NH4CsI2 [I41/amd, no. 141] | r²SCAN+rVV10 | mean net atomic charge of Cs from Bader analysis: 0.81 e | mean net atomic charge of N from Bader analysis: -1.14 e | mean net atomic charge of H from Bader analysis: 0.48 e | mean net atomic charge of I from Bader analysis: -0.80 e
AuSc4Se3 [P2/c, no. 13] | DFT (r2SCAN) | mean net atomic charge of Au from Bader analysis: -2.04 e | mean net atomic charge of Sc from Bader analysis: 1.63 e | mean net atomic charge of Se from Bader analysis: -1.49 e
Mg5RhCu4 [P4/mmm, no. 123] | DFT (r2SCAN) | plasma frequency: 6.38 eV | RMS Fermi velocity: 8.99 ×10⁵ m/s | product of resistivity and mean free path: 11.5 ×10⁻¹⁶ Ω m² | smallest principal plasma frequency: 5.44 eV | maximum plasma frequency: 6.81 eV | electrical resistivity times electron mean free path (ρ·λ) for transport along the best axis: 10.3 ×10⁻¹⁶ Ω m²
Pd2PtZn4 [Cmmm, no. 65] | DFT (r2SCAN) | Pd–Zn nearest-neighbor distance: 2.59 Å | Pt–Zn nearest-neighbor distance: 2.59 Å
Y5SbSe5 [C2/m, no. 12] | r²SCAN+rVV10 | imaginary part of the interband dielectric function at 0.5 eV: 6.8 | imaginary part of the interband dielectric function at 0.75 eV: 8.2 | imaginary part of the interband dielectric function at 1 eV: 4.3 | imaginary part of the interband dielectric function at 1.25 eV: 2.5 | imaginary part of the interband dielectric function at 1.5 eV: 1.2 | imaginary part of the interband dielectric function at 2 eV: 0.82
Ti2Nb8Rh [C2/m, no. 12] | DFT (r2SCAN) | real part of the relative permittivity at 633 nm: -10 | ε_2 at 633 nm: 22
HfNb3B4 [Pmm2, no. 25] | DFT (r2SCAN) | bare intraband plasma frequency ħω_p: 3.79 eV | minimum unscreened ħω_p over polarizations: 2.99 eV | lowest plasmon frequency: 22.13 eV | opaque-surface solar absorptance α_sol: 46 % | fraction of daylight transmitted by a 10-nm-thick film: 25 % | hyperbolic bandwidth: 0.00 eV
YNiC2 [Amm2, no. 38] | DFT (r2SCAN) | wavelength of the reflectance dip: 440 nm | R at the reflectance dip: 32 %
ScAu6Zn5 [Cmmm, no. 65] | DFT (r2SCAN) | imaginary part of the interband dielectric function at 3 eV: 7.8 | imaginary part of the interband dielectric function at 5 eV: 4.8
CrNbO4 [Pbcn, no. 60] | r²SCAN+U shifted to the HSE06 gap | photon energy at which the direct absorption coefficient reaches 1 μm⁻¹: 3.69 eV | calculated optical absorption onset relative to E_g: 0.18 eV | photon energy at which the direct absorption coefficient reaches 10 μm⁻¹: 4.24 eV | absorption coefficient at 589 nm from direct transitions: 0.00 per μm | theoretical maximum power conversion efficiency of a 0.5 μm thick solar cell from direct absorption: 0.6 %
Pd4Au4Sn [I4/mmm, no. 139] | DFT (r2SCAN) | EFG V_zz (Pd): 4.92 ×10²¹ V/m² | η of the EFG at Pd: 0.01 | magnitude of C_Q(Pd): 78.5 MHz | Pd NQR frequency ν_NQR (highest line): 23.5 MHz | EFG V_zz (Sn): 9.84 ×10²¹ V/m² | η of the EFG at Sn: 0.00
Cs4RbCa3Br12 [Im-3m, no. 229] | r²SCAN+rVV10 | Ca–Br nearest-neighbor distance: 2.73 Å | Rb–Br nearest-neighbor distance: 3.08 Å | Cs–Br nearest-neighbor distance: 4.11 Å